Relaxed structures from a DFT study of interstitial H near the interface of amorphous HfO2 on monolayer WSe2

They can include metastable forms and reference structures, such as a clean host or a free molecule. Learned potentials proposed many of the starting structures, and made any amorphous part.

A periodic cell (H9Hf50O104Se32W16, net moment 1 μB), relaxed in r2SCAN+rVV10:
211
Lattice="13.1978 0 0 0 11.4296 0 0 0 20.1295" pbc="T T T"
Se 5.313 0.659 1.525
Se 8.626 6.371 1.536
Se 8.632 0.616 1.578
Se 11.934 0.63 1.596
Se 3.631 3.438 1.62
Se 0.369 3.467 1.602
Se 6.953 3.471 1.55
Se 10.298 3.469 1.569
Se 2 6.335 1.611
Se 5.268 6.348 1.56
Se 11.938 6.307 1.626
Se 0.362 9.191 1.611
Se 6.989 9.241 1.576
Se 10.292 9.218 1.593
Se 3.618 9.259 1.641
Se 2.008 0.594 1.65
W 8.634 2.535 3.213
W 3.648 5.374 3.246
W 6.972 5.411 3.185
W 10.255 5.379 3.23
W 5.306 8.272 3.211
W 8.637 8.261 3.23
W 6.925 11.16 3.244
W 1.99 2.508 3.291
W 5.315 2.49 3.256
W 11.914 2.524 3.271
W 0.367 5.367 3.28
W 1.991 8.234 3.282
W 11.913 8.234 3.274
W 0.333 11.08 3.297
W 10.293 11.11 3.262
W 3.749 11.164 3.294
Se 5.322 6.355 4.838
Se 8.616 0.646 4.904
Se 3.652 3.472 4.917
Se 6.998 3.504 4.855
Se 10.245 3.49 4.907
Se 2.007 6.325 4.928
Se 8.602 6.344 4.872
Se 11.889 6.32 4.935
Se 3.682 9.205 4.925
Se 6.964 9.214 4.883
Se 10.259 9.2 4.932
Se 2.021 0.597 4.955
Se 11.905 0.635 4.962
Se 5.39 0.684 5.032
Se 0.347 3.477 4.955
Se 0.353 9.174 4.958
H 5.874 6.627 7.037
H 2.907 5.774 7.071
O 5.434 3.451 7.27
H 8.481 7.077 7.287
H 0.382 0.376 7.516
O 3.56 6.102 7.707
O 0.136 10.885 7.716
O 0.962 2.099 7.769
O 10.997 2.499 7.832
O 6.169 6.293 7.9
Hf 5.982 1.719 8.037
O 8.402 7.744 7.985
O 2.827 9.407 8.188
O 4.04 0.977 8.28
O 7.989 1.367 8.464
O 13.112 5.059 8.477
O 1.06 7.683 8.536
Hf 12.707 3.184 8.607
Hf 5.009 4.703 8.733
O 11.95 8.653 8.89
O 6.045 11.151 8.931
O 10.691 6.406 9.031
Hf 2.412 1.903 9.076
Hf 3.014 7.535 9.091
Hf 0.671 9.667 9.095
O 3.176 3.813 9.152
Hf 9.927 2.026 9.349
Hf 10.022 8.275 9.283
O 5.027 8.543 9.313
Hf 4.092 10.495 9.275
Hf 12.752 6.709 9.541
Hf 6.84 7.484 9.466
O 8.777 3.753 9.61
O 5.831 2.9 9.691
O 9.875 11.22 9.716
O 2.112 11.413 9.798
O 8.115 9.206 9.855
Hf 7.812 11.239 9.88
O 0.841 2.924 10.233
O 6.503 5.471 10.207
O 4.1 6.087 10.211
O 11.743 1.342 10.306
O 11.311 3.652 10.321
Hf 9.928 5.19 10.589
O 1.644 6.245 10.603
O 2.27 9.054 10.62
O 8.79 7.032 10.71
O 13.065 10.584 10.915
Hf 7.288 3.347 11.017
Hf 2.363 4.367 10.997
O 8.369 1.46 11.108
O 3.181 2.125 11.124
O 13.134 8.037 11.174
O 10.499 8.98 11.194
O 4.299 10.773 11.349
Hf 11.169 11.097 11.338
O 11.584 6.067 11.398
O 6.39 7.856 11.573
O 7.059 10.507 11.694
Hf 12.632 2.642 11.802
Hf 1.703 10.994 11.819
Hf 5.236 6.083 11.896
Hf 8.438 8.734 12.045
O 8.855 4.365 12.122
Hf 1.74 7.741 12.114
O 6.278 1.929 12.31
Hf 4.383 1.286 12.415
O 0.866 4.231 12.375
O 3.758 4.702 12.384
O 3.827 7.822 12.474
O 0.765 1.246 12.646
O 6.325 4.452 12.55
Hf 11.714 7.656 12.626
Hf 5.283 9.379 12.613
O 11.273 1.209 12.789
O 9.369 10.687 12.839
Hf 7.623 0.547 13.115
O 1.359 9.494 13.167
O 11.752 3.718 13.326
O 2.949 0.16 13.353
O 9.765 8.051 13.461
O 0.449 7.062 13.56
O 11.918 9.554 13.628
O 5.606 11.305 13.636
O 7.153 8.93 13.704
O 8.56 2.275 13.816
Hf 7.864 4.26 13.936
O 3.691 2.481 13.982
Hf 0.022 5.042 14.091
O 5.245 6.333 14.072
O 7.998 6.265 14.083
O 11.449 6.217 14.169
Hf 10.535 2.393 14.257
Hf 1.877 1.537 14.443
Hf 4.307 4.36 14.418
O 2.713 5.593 14.608
O 4.804 9.01 14.649
Hf 10.239 10.083 14.679
O 0.677 3.124 14.808
Hf 0.33 9.432 15.048
O 6.261 3.914 15.094
Hf 9.757 6.55 15.144
Hf 6.646 7.546 15.112
O 7.714 11.351 15.115
O 9.611 4.315 15.192
Hf 3.504 7.29 15.268
O 10.164 0.661 15.357
O 1.206 11.253 15.438
Hf 5.646 10.735 15.578
O 2.023 8.576 15.777
O 9.995 8.467 15.879
O 11.875 10.329 16.003
O 11.516 2.605 16.082
O 0.026 5.201 16.127
O 5.191 7.103 16.431
O 2.263 2.092 16.471
O 4.222 3.965 16.521
O 7.947 6.752 16.453
O 6.076 1.153 16.639
O 6.712 9.34 16.605
O 12.795 8.03 16.771
O 4.012 11.082 16.81
Hf 8.311 0.811 16.927
O 8.131 2.879 16.88
Hf 0.271 3.191 16.869
Hf 6.192 3.41 17.084
O 10.338 6.001 17.113
O 2.942 6.594 17.099
Hf 11.398 0.586 17.179
Hf 10.106 3.751 17.248
O 9.62 10.66 17.346
Hf 1.972 0.163 17.4
O 0.086 1.198 17.604
Hf 10.738 8.961 17.7
Hf 12.403 6.096 17.767
Hf 1.691 8.033 17.836
O 9.992 1.762 17.992
Hf 3.214 3.136 18.093
O 11.921 4.12 18.119
O 6.407 5.146 18.09
O 1.419 3.819 18.331
Hf 4.717 6.505 18.263
O 1.344 9.971 18.281
Hf 5.098 0.522 18.444
Hf 8.099 6.436 18.359
O 7.302 0.085 18.534
O 8.899 8.335 18.57
Hf 7.111 9.465 18.577
O 5.224 2.596 18.66
O 11.801 10.491 18.663
O 3.112 1.146 18.78
H 12.762 10.352 18.803
O 9.035 4.619 18.889
O 0.728 6.693 18.868
O 6.447 7.53 18.914
O 3.575 8.13 18.919
O 11.379 7.521 19.056
O 5.272 10.08 19.118
O 3.632 4.973 19.154
H 4.091 8.954 19.155
H 2.716 5.277 19.304
H 8.585 4.02 19.503
H 12.013 7.782 19.737

A periodic cell (H9Hf50O104Se32W16, charge -1), relaxed in r2SCAN+rVV10:
211
Lattice="13.1978 0 0 0 11.4296 0 0 0 20.1295" pbc="T T T"
H 10.165 7.686 0.525
Se 10.215 9.032 1.426
Se 8.553 6.339 1.545
Se 5.244 0.64 1.623
Se 8.619 0.585 1.599
Se 3.56 3.44 1.631
Se 10.24 3.448 1.584
Se 0.293 3.453 1.612
Se 6.901 3.456 1.555
Se 1.928 6.332 1.62
Se 5.206 6.327 1.58
Se 11.864 6.31 1.581
Se 0.3 9.201 1.616
Se 3.555 9.233 1.635
Se 6.92 9.231 1.588
Se 1.917 0.605 1.653
Se 11.828 0.586 1.659
W 8.568 2.52 3.232
W 6.896 5.373 3.213
W 10.2 5.373 3.222
W 11.818 8.23 3.236
W 5.239 8.26 3.223
W 8.596 8.25 3.208
W 1.924 2.509 3.308
W 5.255 2.544 3.27
W 11.851 2.518 3.298
W 0.287 5.362 3.279
W 3.571 5.367 3.262
W 1.938 8.237 3.288
W 0.279 11.087 3.324
W 3.596 11.112 3.308
W 6.94 11.136 3.262
W 10.196 11.107 3.371
Se 3.585 3.474 4.941
Se 6.946 3.497 4.875
Se 10.181 3.496 4.917
Se 1.925 6.325 4.932
Se 5.252 6.346 4.853
Se 8.543 6.341 4.866
Se 11.818 6.333 4.921
Se 3.614 9.183 4.94
Se 6.906 9.197 4.891
Se 10.194 9.165 4.948
Se 1.944 0.605 4.982
Se 5.294 0.65 4.954
Se 11.85 0.635 5.001
Se 8.543 0.663 4.965
Se 0.278 3.488 4.969
Se 0.278 9.162 4.955
H 5.864 6.691 7.044
H 2.898 5.763 7.108
O 5.454 3.45 7.272
H 8.52 7.081 7.297
H 0.417 0.358 7.527
O 3.574 6.108 7.709
O 0.174 10.864 7.713
O 0.992 2.074 7.762
O 10.989 2.557 7.797
O 6.176 6.337 7.893
O 8.445 7.739 8.005
Hf 5.996 1.742 8.08
O 2.871 9.394 8.191
O 4.067 0.972 8.281
O 8 1.389 8.46
O 13.137 5.03 8.511
O 1.089 7.676 8.538
Hf 12.727 3.143 8.597
Hf 5.038 4.729 8.723
O 11.985 8.651 8.908
O 6.071 11.156 8.945
O 10.731 6.396 9.047
Hf 2.44 1.901 9.081
O 3.222 3.804 9.132
Hf 3.033 7.532 9.117
Hf 0.702 9.658 9.107
Hf 9.96 2.058 9.33
Hf 10.063 8.262 9.309
Hf 4.114 10.493 9.289
O 5.057 8.538 9.354
Hf 6.883 7.5 9.481
O 8.806 3.78 9.611
Hf 12.791 6.692 9.559
O 5.858 2.92 9.703
O 9.906 11.265 9.684
O 2.143 11.408 9.8
O 8.168 9.221 9.864
Hf 7.843 11.252 9.882
O 11.869 1.357 10.137
O 0.903 2.949 10.214
O 6.532 5.509 10.182
O 4.107 6.044 10.225
O 11.325 3.641 10.328
Hf 9.968 5.197 10.622
O 1.673 6.251 10.598
O 2.307 9.043 10.615
O 8.85 7.046 10.739
O 13.102 10.582 10.916
Hf 7.339 3.343 11.024
Hf 2.422 4.381 10.984
O 8.396 1.47 11.094
O 3.223 2.121 11.119
O 13.171 8.035 11.189
O 10.546 9.016 11.213
Hf 11.222 11.159 11.26
O 11.632 6.069 11.409
O 4.309 10.779 11.359
O 6.444 7.86 11.595
O 7.087 10.52 11.688
Hf 12.697 2.675 11.763
Hf 1.744 10.993 11.839
Hf 5.276 6.085 11.9
O 8.907 4.338 12.142
Hf 1.772 7.748 12.134
Hf 8.499 8.778 12.07
O 6.316 1.942 12.33
Hf 4.411 1.309 12.442
O 0.937 4.233 12.372
O 3.818 4.678 12.386
O 6.396 4.476 12.514
O 3.873 7.814 12.461
O 0.774 1.237 12.642
O 11.24 1.327 12.573
Hf 5.327 9.392 12.598
Hf 11.752 7.668 12.656
O 9.392 10.672 12.882
Hf 7.665 0.539 13.142
O 1.422 9.488 13.16
O 11.825 3.736 13.302
O 2.976 0.177 13.369
O 9.793 8.067 13.506
O 0.48 7.09 13.584
O 5.624 11.307 13.62
O 7.217 8.966 13.722
O 11.991 9.495 13.732
O 8.613 2.253 13.824
O 3.697 2.488 14.003
Hf 7.87 4.223 13.951
Hf 0.077 5.052 14.107
O 8.009 6.231 14.117
O 5.268 6.314 14.072
Hf 10.595 2.415 14.194
O 11.476 6.209 14.161
Hf 4.272 4.374 14.436
Hf 1.872 1.525 14.469
O 2.686 5.631 14.556
O 4.868 9.014 14.616
O 0.681 3.107 14.814
Hf 10.293 9.992 14.759
O 7.68 0.049 15.139
O 10.606 0.579 15.055
O 6.233 3.871 15.069
O 9.633 4.278 15.148
Hf 6.668 7.559 15.089
Hf 0.392 9.335 15.122
Hf 9.783 6.496 15.168
Hf 3.547 7.32 15.238
O 1.187 11.259 15.447
Hf 5.623 10.774 15.575
O 2.24 8.715 15.768
O 10.171 8.332 15.972
O 11.494 2.629 16.082
O 13.187 5.152 16.115
O 11.963 10.15 16.201
O 5.223 7.146 16.42
O 2.277 2.098 16.48
O 4.206 4.022 16.542
O 7.954 6.868 16.466
O 13.187 7.84 16.595
O 6.659 9.412 16.639
O 6.036 1.169 16.695
O 3.999 11.112 16.807
O 8.097 2.903 16.888
Hf 0.233 3.219 16.89
O 9.565 10.699 16.918
Hf 11.409 0.596 17.02
Hf 8.225 0.816 17.025
O 2.978 6.566 17.037
Hf 6.163 3.404 17.075
O 10.212 5.864 17.113
Hf 10.098 3.754 17.247
Hf 1.912 0.144 17.407
O 0.062 1.186 17.588
Hf 12.425 6.179 17.796
Hf 1.734 7.994 17.805
Hf 10.621 9.039 17.827
O 9.949 1.681 17.903
O 6.45 5.145 18.048
Hf 3.178 3.132 18.098
O 11.907 4.142 18.124
Hf 4.723 6.449 18.218
Hf 8.136 6.437 18.348
O 1.392 9.929 18.274
O 1.386 3.769 18.381
Hf 5.021 0.532 18.457
O 7.279 0.054 18.609
O 8.805 8.44 18.613
Hf 6.965 9.431 18.622
O 5.189 2.606 18.676
O 3.07 1.142 18.799
O 0.821 6.608 18.843
O 11.44 7.599 18.77
O 11.457 10.714 18.754
O 9.006 4.594 18.923
O 6.428 7.481 18.933
O 3.618 8.042 18.942
O 3.591 4.976 19.152
H 4.088 8.885 19.187
O 5.163 10.106 19.176
H 12.31 10.628 19.202
H 2.678 5.306 19.277
H 8.513 4.008 19.515

A periodic cell (H9Hf50O104Se32W16, charge +1), relaxed in r2SCAN+rVV10:
211
Lattice="13.1978 0 0 0 11.4296 0 0 0 20.1295" pbc="T T T"
H 5.297 9.941 0.002
Se 7.032 3.533 1.548
Se 8.704 6.418 1.543
Se 2.07 0.671 1.638
Se 5.371 0.709 1.622
Se 8.716 0.681 1.566
Se 12.008 0.683 1.608
Se 0.437 3.532 1.594
Se 3.701 3.512 1.611
Se 10.377 3.529 1.563
Se 2.065 6.409 1.604
Se 5.346 6.407 1.561
Se 12.009 6.395 1.584
Se 0.436 9.26 1.609
Se 7.082 9.286 1.582
Se 10.37 9.269 1.586
Se 3.689 9.299 1.65
W 8.707 2.595 3.214
W 3.709 5.438 3.241
W 10.349 5.441 3.219
W 7.043 5.453 3.189
W 5.391 8.33 3.223
W 8.71 8.316 3.233
W 2.065 2.577 3.288
W 5.39 2.62 3.26
W 11.988 2.587 3.268
W 0.424 5.439 3.262
W 2.073 8.305 3.286
W 11.991 8.294 3.263
W 0.433 11.151 3.302
W 3.73 11.182 3.313
W 7.066 11.186 3.251
W 10.349 11.167 3.261
Se 5.389 6.406 4.836
Se 5.43 0.725 4.947
Se 8.705 0.712 4.915
Se 3.717 3.549 4.923
Se 0.417 3.551 4.945
Se 7.079 3.573 4.868
Se 10.325 3.556 4.904
Se 2.065 6.389 4.918
Se 8.686 6.392 4.862
Se 11.968 6.387 4.928
Se 3.755 9.246 4.943
Se 7.051 9.262 4.897
Se 10.339 9.254 4.928
Se 2.075 0.682 4.979
Se 11.976 0.691 4.95
Se 0.426 9.238 4.96
H 5.818 6.655 7.045
H 2.792 5.653 7.227
O 5.459 3.437 7.257
H 8.492 7.008 7.314
H 0.367 0.365 7.536
O 3.533 6.071 7.688
O 0.128 10.867 7.71
O 0.953 2.091 7.756
O 11.001 2.473 7.823
O 6.131 6.299 7.891
O 8.403 7.701 7.984
Hf 5.971 1.719 8.072
O 2.826 9.391 8.171
O 4.026 0.965 8.257
O 7.98 1.347 8.44
O 13.12 5.049 8.46
O 1.057 7.669 8.536
Hf 12.701 3.179 8.608
Hf 4.994 4.697 8.724
O 11.948 8.635 8.895
O 6.035 11.138 8.918
O 10.692 6.386 9.014
Hf 2.4 1.887 9.07
O 3.163 3.805 9.143
Hf 3.012 7.527 9.094
Hf 0.661 9.652 9.101
Hf 9.927 2.004 9.342
Hf 10.018 8.253 9.288
O 5.025 8.542 9.309
Hf 4.082 10.484 9.262
Hf 12.75 6.692 9.541
Hf 6.833 7.468 9.464
O 8.777 3.731 9.586
O 5.802 2.878 9.696
O 9.873 11.187 9.706
O 8.113 9.179 9.836
O 2.1 11.397 9.791
Hf 7.814 11.213 9.857
O 0.828 2.896 10.229
O 6.511 5.438 10.182
O 4.125 6.095 10.19
O 11.716 1.323 10.325
O 11.315 3.637 10.306
Hf 9.93 5.171 10.569
O 1.655 6.223 10.601
O 2.266 9.032 10.612
O 8.8 7.015 10.714
O 13.058 10.567 10.922
Hf 7.29 3.333 11
Hf 2.339 4.334 11.006
O 8.37 1.436 11.081
O 3.171 2.111 11.112
O 13.134 8.016 11.177
O 10.499 8.956 11.206
O 4.284 10.763 11.333
Hf 11.158 11.073 11.347
O 11.579 6.054 11.386
O 6.394 7.832 11.563
O 7.066 10.485 11.668
Hf 12.624 2.611 11.813
Hf 1.703 10.978 11.823
Hf 5.241 6.059 11.881
Hf 8.447 8.725 12.045
O 8.853 4.333 12.092
Hf 1.734 7.721 12.118
O 6.282 1.915 12.293
Hf 4.381 1.278 12.404
O 0.853 4.202 12.382
O 3.758 4.687 12.364
O 6.331 4.433 12.533
O 3.826 7.804 12.462
Hf 11.713 7.632 12.633
Hf 5.276 9.363 12.578
O 0.77 1.23 12.65
O 11.288 1.159 12.816
O 9.372 10.657 12.859
Hf 7.627 0.523 13.09
O 1.36 9.477 13.169
O 11.74 3.673 13.336
O 2.951 0.151 13.353
O 9.758 8.066 13.502
O 0.446 7.03 13.557
O 5.597 11.289 13.591
O 7.155 8.93 13.683
O 11.933 9.516 13.669
O 8.58 2.232 13.794
Hf 7.891 4.219 13.911
O 3.693 2.47 13.972
O 5.253 6.317 14.049
Hf 13.196 5.02 14.111
O 8.019 6.224 14.072
O 11.432 6.184 14.14
Hf 10.542 2.339 14.279
Hf 1.881 1.53 14.449
Hf 4.315 4.349 14.398
O 2.728 5.578 14.603
O 4.81 9.008 14.617
Hf 10.249 9.992 14.716
O 0.668 3.105 14.823
O 6.279 3.92 15.074
Hf 6.662 7.521 15.057
Hf 0.349 9.423 15.069
O 7.664 11.363 15.091
O 9.629 4.249 15.154
Hf 9.763 6.49 15.166
Hf 3.524 7.283 15.242
O 10.124 0.599 15.415
Hf 5.638 10.73 15.525
O 1.221 11.243 15.46
O 2.055 8.571 15.749
O 10.137 8.367 15.933
O 11.514 2.545 16.113
O 13.142 5.172 16.14
O 11.872 10.311 16.057
O 7.959 6.82 16.428
O 5.226 7.125 16.401
O 2.281 2.086 16.471
O 4.244 3.962 16.5
O 6.062 1.2 16.592
O 6.726 9.353 16.552
O 12.889 8.03 16.808
O 4.066 11.058 16.843
Hf 8.321 0.796 16.889
O 8.146 2.871 16.865
Hf 0.255 3.201 16.88
Hf 6.219 3.432 17.05
O 10.211 5.842 17.12
O 3 6.607 17.079
Hf 11.405 0.567 17.207
Hf 10.109 3.716 17.264
Hf 1.968 0.166 17.423
O 9.43 10.523 17.396
O 0.09 1.181 17.625
Hf 1.69 7.999 17.805
Hf 10.884 8.888 17.776
Hf 12.406 6.088 17.91
O 9.964 1.685 18.011
Hf 3.222 3.158 18.07
O 6.448 5.163 18.072
O 11.915 4.076 18.167
Hf 4.79 6.543 18.236
O 1.43 3.803 18.337
Hf 8.191 6.391 18.311
O 1.416 9.95 18.296
Hf 5.144 0.597 18.364
Hf 7.397 9.463 18.398
O 7.246 0.098 18.506
O 5.256 2.604 18.649
O 8.994 8.264 18.615
O 11.757 10.538 18.735
O 3.15 1.163 18.773
O 0.85 6.587 18.849
O 6.544 7.604 18.834
O 9.016 4.538 18.931
O 11.386 7.429 18.939
O 3.571 8.089 18.954
H 12.699 10.422 18.961
O 3.67 5.007 19.116
H 4.018 8.94 19.127
H 2.754 5.341 19.216
O 5.324 10.072 19.174
H 8.505 3.942 19.496

A periodic cell (H9Hf50O104Se32W16, net moment 1 μB), relaxed in r2SCAN+rVV10:
211
Lattice="13.1978 0 0 0 11.4296 0 0 0 20.1295" pbc="T T T"
H 8.192 10.009 0.239
Se 6.93 3.476 1.544
Se 8.598 6.363 1.543
Se 1.972 0.607 1.632
Se 5.268 0.642 1.614
Se 8.608 0.617 1.563
Se 11.907 0.624 1.599
Se 3.602 3.45 1.611
Se 0.338 3.472 1.591
Se 10.275 3.471 1.559
Se 1.972 6.347 1.611
Se 5.239 6.349 1.578
Se 11.909 6.336 1.581
Se 0.339 9.197 1.605
Se 3.603 9.233 1.633
Se 6.958 9.225 1.595
Se 10.262 9.208 1.584
W 8.607 2.538 3.21
W 6.942 5.396 3.192
W 10.246 5.384 3.216
W 8.599 8.263 3.231
W 6.959 11.12 3.244
W 1.965 2.515 3.286
W 11.886 2.526 3.263
W 5.29 2.553 3.257
W 0.323 5.378 3.263
W 3.609 5.369 3.252
W 11.892 8.233 3.262
W 1.978 8.251 3.287
W 5.26 8.261 3.253
W 0.329 11.091 3.295
W 3.633 11.111 3.304
W 10.247 11.108 3.254
Se 11.874 0.631 4.946
Se 5.326 0.661 4.942
Se 8.601 0.65 4.909
Se 0.314 3.488 4.942
Se 3.618 3.476 4.928
Se 6.983 3.508 4.86
Se 10.224 3.496 4.9
Se 1.963 6.328 4.923
Se 5.285 6.33 4.854
Se 8.585 6.335 4.862
Se 11.866 6.327 4.927
Se 6.941 9.204 4.906
Se 10.235 9.199 4.924
Se 1.975 0.617 4.969
Se 0.322 9.181 4.957
Se 3.64 9.191 4.96
H 5.797 6.704 7.051
H 2.795 5.685 7.235
O 5.449 3.446 7.256
H 8.508 7.017 7.318
H 0.388 0.376 7.543
O 3.537 6.101 7.695
O 0.148 10.876 7.703
O 0.966 2.099 7.764
O 11.008 2.514 7.817
O 6.132 6.334 7.881
O 8.421 7.715 7.982
Hf 5.978 1.74 8.09
O 2.844 9.402 8.18
O 4.041 0.978 8.268
O 7.987 1.372 8.444
O 13.133 5.061 8.475
O 1.068 7.689 8.539
Hf 12.716 3.187 8.617
Hf 5.01 4.723 8.72
O 11.962 8.654 8.898
O 6.049 11.152 8.926
O 10.708 6.403 9.018
Hf 2.416 1.907 9.08
O 3.187 3.815 9.131
Hf 3.015 7.54 9.119
Hf 0.674 9.67 9.108
Hf 9.95 2.03 9.346
Hf 10.034 8.269 9.294
O 5.027 8.54 9.329
Hf 4.093 10.497 9.276
Hf 6.853 7.488 9.469
O 8.798 3.759 9.591
Hf 12.762 6.709 9.553
O 5.828 2.915 9.696
O 9.893 11.224 9.702
O 8.132 9.204 9.829
O 2.113 11.414 9.79
Hf 7.831 11.234 9.863
O 0.863 2.936 10.232
O 6.516 5.486 10.166
O 4.1 6.055 10.212
O 11.771 1.35 10.274
O 11.329 3.658 10.319
Hf 9.947 5.196 10.59
O 1.659 6.259 10.601
O 2.28 9.055 10.612
O 8.814 7.036 10.711
O 13.076 10.592 10.923
Hf 7.325 3.339 11.008
Hf 2.382 4.379 10.998
O 8.401 1.46 11.079
O 3.198 2.12 11.113
O 13.146 8.041 11.184
O 10.512 8.987 11.2
O 4.296 10.78 11.342
Hf 11.18 11.115 11.339
O 11.597 6.084 11.389
O 6.409 7.85 11.565
O 7.082 10.506 11.667
Hf 12.658 2.659 11.809
Hf 1.721 11.016 11.827
Hf 5.252 6.075 11.891
O 8.883 4.345 12.108
Hf 1.742 7.756 12.129
Hf 8.466 8.748 12.054
O 6.302 1.921 12.279
Hf 4.402 1.301 12.423
O 0.898 4.25 12.381
O 3.78 4.691 12.386
O 3.84 7.816 12.439
O 6.361 4.454 12.504
Hf 11.718 7.67 12.649
Hf 5.293 9.378 12.586
O 11.275 1.248 12.741
O 0.779 1.258 12.656
O 9.39 10.676 12.857
Hf 7.655 0.533 13.102
O 1.382 9.513 13.159
O 11.807 3.72 13.344
O 2.967 0.175 13.358
O 9.76 8.056 13.484
O 0.46 7.112 13.6
O 5.625 11.303 13.603
O 7.161 8.942 13.686
O 11.921 9.544 13.662
O 8.571 2.26 13.79
Hf 7.866 4.24 13.923
O 3.704 2.488 13.985
Hf 0.062 5.063 14.134
O 8.003 6.242 14.063
O 11.466 6.207 14.146
O 5.241 6.318 14.055
Hf 10.549 2.414 14.247
Hf 4.283 4.372 14.433
Hf 1.892 1.54 14.467
O 2.682 5.616 14.592
O 4.808 9.008 14.61
O 0.716 3.142 14.839
Hf 10.235 10.051 14.77
O 6.248 3.904 15.062
O 9.628 4.274 15.127
Hf 9.771 6.503 15.141
Hf 6.656 7.545 15.077
Hf 0.347 9.412 15.056
O 7.736 11.343 15.082
O 10.232 0.667 15.302
Hf 3.512 7.306 15.262
O 1.228 11.249 15.444
Hf 5.659 10.731 15.543
O 2.071 8.608 15.782
O 10.161 8.365 15.916
O 11.932 10.317 16.029
O 11.528 2.61 16.093
O 13.177 5.199 16.158
O 7.957 6.796 16.412
O 5.212 7.115 16.405
O 2.305 2.082 16.482
O 4.229 3.984 16.524
O 6.068 1.162 16.575
O 6.721 9.346 16.56
O 8.147 2.884 16.848
O 12.901 8.027 16.818
O 4.034 11.056 16.803
Hf 8.331 0.802 16.887
Hf 0.264 3.227 16.901
Hf 11.414 0.586 17.145
Hf 6.206 3.397 17.052
O 10.242 5.855 17.084
O 2.974 6.601 17.086
Hf 10.119 3.741 17.248
O 9.616 10.613 17.173
Hf 1.965 0.152 17.41
O 0.101 1.195 17.602
Hf 1.704 8.023 17.838
Hf 10.839 8.911 17.77
Hf 12.396 6.133 17.906
O 9.981 1.707 17.981
O 6.448 5.138 18.048
Hf 3.234 3.119 18.092
O 11.922 4.107 18.169
Hf 4.764 6.5 18.233
Hf 8.174 6.424 18.301
O 1.396 9.963 18.326
Hf 5.11 0.497 18.387
O 1.44 3.776 18.377
O 7.301 0.103 18.462
O 8.915 8.325 18.529
Hf 7.167 9.459 18.54
O 5.253 2.571 18.645
O 11.746 10.556 18.708
O 3.137 1.126 18.787
O 9.025 4.576 18.916
O 0.832 6.625 18.879
O 11.33 7.442 18.942
O 6.495 7.52 18.899
O 3.632 8.114 18.928
H 12.688 10.434 18.932
O 3.654 4.981 19.141
H 4.148 8.939 19.149
H 2.732 5.297 19.229
O 5.329 10.1 19.163
H 8.496 3.976 19.458
